Calculated properties

Calculations on an O atom (bonded to 1 In, 1 Ga and 1 Zn; 2.96 Å from the defect) at an O vacancy (charge 0; the missing O was bonded to 2 In, 1 Ga and 1 Zn; nearest metals Ga at 1.4 Å, Zn at 1.6 Å, In at 2.5 Å, In at 2.9 Å and Ga at 3.1 Å) in a-InGaZnO4 (low density, 5.53 g/cc) with HSE06 on r2SCAN geometries (remark: such values missed their lab check; a learned potential made the glass) yield a ¹⁷O quadrupole coupling constant (C_Q) of 5.83 MHz.